Simulation summary

Task: estimate the r2SCAN result for orthorhombic Mg₅In (Amm2).
Answer: heat of formation -0.05 eV per atom